First-principles data

According to ωB97M-V/SMD//B3LYP-D4 with 12 explicit outer waters, [TeO(HO2)3(OH)2]- in aqueous media (octahedral, singlet, ligand bound by 3 O, protonated at O ×3; ligand, in any protonation state: peroxide) has a total IAO charge on the outer water molecules of -0.07 e.